Computed values

| Crystal | Symmetry | System | Method | Remark | Binding energy of the solute–vacancy pair (positive values mean binding) [eV] |
|---|---|---|---|---|---|
| NiSi | Pnma, No. 62 | vacancy-mediated migration of lithium, on Si's site, paired with a vacancy of Si, axes b < a < c | PBEsol on r2SCAN geometries | not checked against measurements | -0.10 |
| MoSi2 | I4/mmm | Ni migration by the vacancy mechanism, on Si's site, paired with a vacancy of Si | r2SCAN meta-GGA | not checked against measurements; may not be converged with the cell's size | -0.47 |
| RuAl | Pm-3m, No. 221 | vacancy-mediated migration of manganese, on Al's site, paired with a vacancy of Al | PBEsol on r2SCAN geometries | not checked against measurements; the vacancy wasn't relaxed in its final electronic state | -0.05 |
| TiN | Fm-3m, No. 225 | vacancy-mediated migration of tungsten, on Ti's site, paired with a vacancy of Ti | PBEsol on r2SCAN geometries | not checked against measurements | 0.26 |
| CuAl2 | I4/mcm | W migration by the vacancy mechanism, on Al's site, paired with a vacancy of Al | PBEsol on r2SCAN geometries | not checked against measurements | 0.26 |
| TiSi2 | Fddd | Ru migration by the vacancy mechanism, on Ti's site, paired with a vacancy of Ti, axes a < b < c | r2SCAN meta-GGA | not checked against measurements | 0.40 |
| NiAl | Pm-3m, No. 221 | vacancy-mediated migration of titanium, on Al's site, paired with a vacancy of Al | optB86b-vdW on r2SCAN geometries | not checked against measurements | 0.15 |
| Ti5Si3 | P63/mcm, No. 193 | vacancy-mediated migration of aluminum, on Ti's site, paired with a vacancy of Ti | PBEsol on r2SCAN geometries | not checked against measurements | 0.23 |
| Ti2CN | I41/amd | Mo migration by the vacancy mechanism, an ordered alloy, on Ti's site, paired with a vacancy of Ti | optB86b-vdW on r2SCAN geometries | not checked against measurements | 0.35 |
| Al3Sc | Pm-3m, No. 221 | vacancy-mediated migration of rhodium, on Al's site, paired with a vacancy of Al | RPBE on r2SCAN geometries | not checked against measurements | -0.11 |
| TiAl3 | I4/mmm, No. 139 | vacancy-mediated migration of silver, on Al's site, paired with a vacancy of Al | optB86b-vdW on r2SCAN geometries | not checked against measurements; the host rearranges differently round the pair and the lone vacancy | 0.34 |
| VN | P-6m2, No. 187 | vacancy-mediated migration of copper, on N's site, paired with a vacancy of N | r2SCAN meta-GGA | not checked against measurements | 0.50 |
| TaSi2 | P6222, No. 180 | vacancy-mediated migration of copper, on Ta's site, paired with a vacancy of Ta | r2SCAN meta-GGA | not checked against measurements | 0.13 |
| Ti2AlC | P63/mmc, No. 194 | vacancy-mediated migration of silver, on Al's site, paired with a vacancy of Al | r2SCAN meta-GGA | not checked against measurements | 0.14 |
| HfN | Fm-3m, No. 225 | vacancy-mediated migration of silver, on N's site, paired with a vacancy of N | r2SCAN meta-GGA | not checked against measurements | 0.17 |
| WC | P-6m2 | Mg migration by the vacancy mechanism, on W's site, paired with a vacancy of W | RPBE on r2SCAN geometries | not checked against measurements; may not be converged with the cell's size | 0.65 |